Computed values

Q: What does HSEsol give for Co3AlSi5 [C2/c]?
A: The electronic DOS in a window of about ±0.4 eV centered on the Fermi energy is 0.339 states/eV per atom.

Q: What does HSE give for Ca substituting for Cu in L10 AuCu [P4/mmm] (1 in 16)?
A: The electronic DOS in a window of about ±0.4 eV centered on the Fermi energy is 0.248 states/eV per atom.

Task: estimate the r²SCAN-L result for substitutional Ni on the Cu site (Ni_Cu) in SrCuGe [P4/nmm] (1/8 substitution).
Answer: electronic DOS in a window of about ±0.4 eV centered on the Fermi energy 0.560 states/eV per atom

Q: What does MS0 give for orthorhombic dicobalt silicide?
A: The electronic DOS in a window of about ±0.4 eV centered on the Fermi energy is 0.509 states/eV per atom, the spin polarization near the Fermi level is 27.66 % and the maximum local spin moment is 0.926 Bohr magnetons.